First-principles data

crystal  symmetry  case  theory  result
hexagonal GeSb₄Te₇  P3̄m1  -1.2% biaxial strain in the (0001) plane  rVV10  E_strained − E_unstrained 2.040 meV atom⁻¹; average in-plane stress (tensile positive) -0.834 GPa
HfTe₂  -  free-standing 2D crystal, +3% biaxial strain in its plane  PET-OMat-S (machine-learned potential)  E_strained − E_unstrained 11.49 meV atom⁻¹; average in-plane stress σ2D (+ tensile, − compressive) 1.319 N/m
WMo3Te8  Pmm2  +1% biaxial strain in the (010) plane  rVV10  E_strained − E_unstrained 2.213 meV atom⁻¹; average in-plane stress (tensile positive) 1.320 GPa
trigonal CdGa₂O₆Sn  P3̄m1  +2% biaxial strain in the (0001) plane  PBE+D3(BJ)  E_strained − E_unstrained 3.737 meV atom⁻¹; average in-plane stress (tensile positive) 1.660 GPa
trigonal Hg₃Mg₂S₈Zn₃  P3m1  +2% biaxial strain in the (0001) plane, other dimensions held  DFT (PBE)  E_strained − E_unstrained 6.637 meV atom⁻¹; average in-plane stress (tensile positive) 2.307 GPa
tetragonal CMoTi  I4̄m2  +0.5% biaxial strain in the (001) plane  PET-OMat-S (machine-learned potential)  E_strained − E_unstrained 0.806 meV atom⁻¹; average in-plane stress (tensile positive) 2.018 GPa
cubic C₆Cs₂LiMnN₆  Fm3̄m  -3% uniaxial strain along [110]  SevenNet-0 (machine-learned potential)  E_strained − E_unstrained 0.355 meV atom⁻¹; applied uniaxial stress (σ > 0 for tension) -0.253 GPa
Cu2HgSnSe4  I-4  -1% biaxial strain in the (001) plane  SevenNet-l3i5 (machine-learned potential)  E_strained − E_unstrained 0.767 meV atom⁻¹; average in-plane stress (tensile positive) -0.484 GPa
Zn5S4Te  I-4m2  -3% biaxial strain in the (001) plane  SevenNet-l3i5 (machine-learned potential)  E_strained − E_unstrained 8.970 meV atom⁻¹; average in-plane stress (tensile positive) -2.245 GPa
trigonal ordered GaTe₀.₇₅Se₀.₂₅  P3m1  +1.5% biaxial strain in the (0001) plane  PET-OMAD-S+D3(BJ) (machine-learned potential)  E_strained − E_unstrained 3.584 meV atom⁻¹; average in-plane stress (tensile positive) 1.378 GPa
rhombohedral ordered Mg₀.₂Zn₀.₈O  R3m  -2% biaxial strain in the (10-10) plane  rigid-ion Morse (force field)  E_strained − E_unstrained 5.058 meV atom⁻¹; average in-plane stress (tensile positive) -3.424 GPa
hexagonal AsTi  P6₃/mmc  +1% biaxial strain in the (0001) plane  PET-OMat-S (machine-learned potential)  E_strained − E_unstrained 1.759 meV atom⁻¹; average in-plane stress (tensile positive) 1.615 GPa